Computed values

Y6Al2C, (111) film, about 11 Å thick (on the ordered crystal's own axes), with Sn for the outermost Al
functional: HSE06
theoretical band gap: 0.0 eV

GaAlCs2H4 (Pm)
functional: HSE06
theoretical band gap: 1.5 eV

In3RhIr2Ti3 (P-62m)
functional: rMS-RPBEl
theoretical band gap: 0.0 eV

CsPSSe2 (Immm), (110) slab, 5.7-Å-thick slab
functional: HSE06
theoretical band gap: 2.7 eV

CuPd3 (Pm-3m)
functional: PBEsol
theoretical band gap: 0.0 eV

RhLaGe (P63/mmc), (11-20) slab, 8.5-Å-thick slab
functional: HSE06
theoretical band gap: 0.0 eV

CaCs2F4 (I4/mmm), (001) slab, 22.1-Å-thick slab
functional: r²SCAN+SOC
remark: doubtful
theoretical band gap: 6.1 eV

Cd4ZnSe4S (I-4)
functional: HSE06
theoretical band gap: 1.8 eV